Simulation summary

1. monoclinic Sr3MgSn3 [No. 12], 119Sn Mössbauer resonance: DFT (r2SCAN) average isomer shift relative to CaSnO3 or SnO2 1.93 mm/s
2. YSn3Se6 [P21/m], 119Sn Mössbauer spectrum: r²SCAN+rVV10 average isomer shift relative to CaSnO3 or SnO2 2.65 mm/s
3. triclinic TiSn4O10 [No. 2], 119Sn Mössbauer resonance: DFT (r2SCAN) average isomer shift relative to CaSnO3 or SnO2 0.05 mm/s
4. Sn3As2P [I4/mmm], 119Sn Mössbauer spectrum: DFT (r2SCAN) average isomer shift relative to CaSnO3 or SnO2 2.51 mm/s
5. tetragonal MnPt12Sn3 [No. 123], 119Sn Mössbauer resonance: DFT (r2SCAN) average isomer shift relative to CaSnO3 or SnO2 1.42 mm/s
6. Sc2AgSn3 [C2/c], 119Sn Mössbauer spectrum: DFT (r2SCAN) average isomer shift relative to CaSnO3 or SnO2 2.10 mm/s
7. tetragonal LaMgRhSn2 [No. 129], 119Sn Mössbauer resonance: DFT (r2SCAN) average isomer shift relative to CaSnO3 or SnO2 1.73 mm/s
8. orthorhombic BaSn2S4 [No. 62], 119Sn Mössbauer resonance: r²SCAN+rVV10 average isomer shift relative to CaSnO3 or SnO2 2.68 mm/s